First-principles data

[r2SCAN] Sc5Zr (Amm2): electrons per atom (filled shells, Sc 3d) = 1.8, band centre from the Fermi level (filled shells, Sc 3d) = -0.92 eV, electrons per atom (filled shells, Zr 4d) = 3.3, band centre from the Fermi level (filled shells, Zr 4d) = -1.00 eV
[r2SCAN+U] K2Co3(P2O7)2·2H2O (P21/c): electrons per atom (filled shells, K 3p) = 6.0, band centre from the valence band top (filled shells, K 3p) = -11.96 eV, electrons per atom (filled shells, Co 3d) = 7.2, band centre from the valence band top (filled shells, Co 3d) = -2.26 eV, electrons per atom (filled shells, H 1s) = 0.4, band centre from the valence band top (filled shells, H 1s) = -7.66 eV
[r2SCAN] Ba(XeF2)5(AsF6)2 (Fmmm): electrons per atom (filled shells, Ba 5p) = 6.0, band centre from the valence band top (filled shells, Ba 5p) = -9.55 eV, electrons per atom (filled shells, As 4s) = 0.6, band centre from the valence band top (filled shells, As 4s) = -9.51 eV, electrons per atom (filled shells, As 4p) = 0.9, band centre from the valence band top (filled shells, As 4p) = -5.72 eV
[r2SCAN+rVV10] K3WO(SH)S3 (Pmn21): electrons per atom (filled shells, K 3p) = 6.0, band centre from the valence band top (filled shells, K 3p) = -12.39 eV, electrons per atom (filled shells, W 5d) = 4.1, band centre from the valence band top (filled shells, W 5d) = -3.51 eV, electrons per atom (filled shells, O 2p) = 4.7, band centre from the valence band top (filled shells, O 2p) = -3.58 eV
[r2SCAN] Ba3Sc4O9 (R-3): electrons per atom (filled shells, Ba 5p) = 5.9, band centre from the valence band top (filled shells, Ba 5p) = -10.82 eV, electrons per atom (filled shells, Sc 3d) = 1.3, band centre from the valence band top (filled shells, Sc 3d) = -2.15 eV, electrons per atom (filled shells, O 2p) = 5.1, band centre from the valence band top (filled shells, O 2p) = -1.59 eV
[r2SCAN+U] Rb2CdNiF6 (Fm-3m): electrons per atom (filled shells, Rb 4p) = 6.0, band centre from the valence band top (filled shells, Rb 4p) = -8.22 eV, electrons per atom (filled shells, Cd 4d) = 9.9, band centre from the valence band top (filled shells, Cd 4d) = -5.93 eV, electrons per atom (filled shells, Ni 3d) = 8.1, band centre from the valence band top (filled shells, Ni 3d) = -1.73 eV
[r2SCAN] La4ZnGe3 (Pmm2): electrons per atom (filled shells, La 5d) = 2.2, band centre from the Fermi level (filled shells, La 5d) = -1.67 eV, electrons per atom (filled shells, La 4f) = 0.1, band centre from the Fermi level (filled shells, La 4f) = -1.40 eV, electrons per atom (filled shells, Zn 3d) = 9.9, band centre from the Fermi level (filled shells, Zn 3d) = -7.15 eV
[r2SCAN] K2Ni12As7 (P-6): electrons per atom (filled shells, K 3p) = 6.0, band centre from the Fermi level (filled shells, K 3p) = -14.14 eV, electrons per atom (filled shells, Ni 3d) = 8.9, band centre from the Fermi level (filled shells, Ni 3d) = -2.05 eV, electrons per atom (filled shells, As 4s) = 1.7, band centre from the Fermi level (filled shells, As 4s) = -12.15 eV
[r2SCAN] MnFeNiAl (F-43m): electrons per atom (filled shells, Al 3p) = 2.7, band centre from the Fermi level (filled shells, Al 3p) = -3.60 eV
[r2SCAN] La2Ni9In (Cmmm): electrons per atom (filled shells, La 5d) = 2.5, band centre from the Fermi level (filled shells, La 5d) = -2.79 eV, electrons per atom (filled shells, La 4f) = 0.2, band centre from the Fermi level (filled shells, La 4f) = -1.78 eV, electrons per atom (filled shells, Ni 3d) = 8.8, band centre from the Fermi level (filled shells, Ni 3d) = -1.77 eV
[r2SCAN] Y3Pd3In2Sn (Amm2): electrons per atom (filled shells, In 5p) = 2.3, band centre from the Fermi level (filled shells, In 5p) = -2.29 eV, electrons per atom (filled shells, Sn 5s) = 1.3, band centre from the Fermi level (filled shells, Sn 5s) = -7.82 eV, electrons per atom (filled shells, Sn 5p) = 2.9, band centre from the Fermi level (filled shells, Sn 5p) = -2.79 eV
[r2SCAN] YAg2Ga2 (P4/nmm): electrons per atom (filled shells, Ga 4p) = 2.5, band centre from the Fermi level (filled shells, Ga 4p) = -2.78 eV
[r2SCAN] Y11Ta5O28 (Pm): electrons per atom (filled shells, Y 4d) = 1.1, band centre from the valence band top (filled shells, Y 4d) = -5.43 eV, electrons per atom (filled shells, Ta 5d) = 2.4, band centre from the valence band top (filled shells, Ta 5d) = -6.43 eV, electrons per atom (filled shells, O 2p) = 4.9, band centre from the valence band top (filled shells, O 2p) = -5.04 eV
[r2SCAN] LaPdAlGe2 (I-4m2): electrons per atom (filled shells, Al 3p) = 1.9, band centre from the Fermi level (filled shells, Al 3p) = -4.83 eV, electrons per atom (filled shells, Ge 4s) = 1.3, band centre from the Fermi level (filled shells, Ge 4s) = -9.56 eV, electrons per atom (filled shells, Ge 4p) = 2.9, band centre from the Fermi level (filled shells, Ge 4p) = -3.78 eV
[r2SCAN+U] Fe2OF3 (Cmcm): electrons per atom (filled shells, Fe 3d) = 5.9, band centre from the valence band top (filled shells, Fe 3d) = -5.34 eV, electrons per atom (filled shells, O 2p) = 5.2, band centre from the valence band top (filled shells, O 2p) = -3.72 eV, electrons per atom (filled shells, F 2p) = 5.7, band centre from the valence band top (filled shells, F 2p) = -5.89 eV
[r2SCAN] Sr2AgAu4Al3 (P-4m2): electrons per atom (filled shells, Ag 4d) = 9.9, band centre from the Fermi level (filled shells, Ag 4d) = -4.83 eV, electrons per atom (filled shells, Au 5d) = 9.7, band centre from the Fermi level (filled shells, Au 5d) = -5.18 eV, electrons per atom (filled shells, Al 3p) = 2.6, band centre from the Fermi level (filled shells, Al 3p) = -2.96 eV